Calculated properties

tetragonal ZrTi₃Ir₄ (P4/mmm)
functional: r²SCAN
mean Bader charge (Zr): 1.66 e
mean Bader charge (Ti): 1.52 e
mean Bader charge (Ir): -1.55 e

tetragonal GaHfTe (P4/nmm)
functional: r²SCAN
mean Bader charge (Ga): -0.55 e
mean Bader charge (Hf): 1.51 e
mean Bader charge (Te): -0.97 e